crystal  symmetry  case  method  result
Pd1 Sb2 Zr1  -  (100) film, about 8 Å thick (on the ordered crystal's own axes)  HSE06  density of states within about 0.2 eV of the Fermi level 0.468 states/eV per atom
C2 Hf3 O1  No. 12  (100) surface, 14.6 Å film  r2SCAN  density of states within about 0.2 eV of the Fermi level 0.372 states/eV per atom
C1 Hf5 N4  No. 12  (100) surface, 13.9 Å film  PBEsol  density of states within about 0.2 eV of the Fermi level 0.283 states/eV per atom
Hf6 In1 N1  No. 148  -  r2SCAN  density of states within about 0.2 eV of the Fermi level 0.725 states/eV per atom
Mo1 Pd3  No. 139  (100) surface, 3.8 Å film  r2SCAN  density of states within about 0.2 eV of the Fermi level 1.088 states/eV per atom
Al1 Fe2 La1 O6  No. 44  -  PBEsol  density of states within about 0.2 eV of the Fermi level 0.502 states/eV per atom; spin polarisation near the Fermi level -61.81 %; largest spin moment on one atom 2.434 μB
TiTaMoAl  P4mm  -  PBEsol  density of states within about 0.2 eV of the Fermi level 0.519 states/eV per atom; mean Fermi velocity 3.000 10⁵ m/s; shear modulus (Hill average) 78.98 GPa; Young's modulus (Hill average) 205.0 GPa; elastic constant C11 276.3 GPa; elastic constant C12 127.0 GPa
ZrNb2N  P4/nmm  (101) surface, 9.4 Å film  HSE06  density of states within about 0.2 eV of the Fermi level 0.610 states/eV per atom
Hf2PbC MAX phase  -  (11-20) surface, 8.3 Å film  rev-vdW-DF2  density of states within about 0.2 eV of the Fermi level 0.476 states/eV per atom
Ge1 Sc1  No. 62  (001) surface, 5.4 Å film  r²SCAN+SOC  density of states within about 0.2 eV of the Fermi level 0.881 states/eV per atom
In2 Se1  No. 194  (0001) surface, 16.9 Å film  HSEsol+SOC  density of states within about 0.2 eV of the Fermi level 0.250 states/eV per atom
Nb3V5  Cmmm  (010) surface, 11.1 Å film  HSE06  density of states within about 0.2 eV of the Fermi level 1.051 states/eV per atom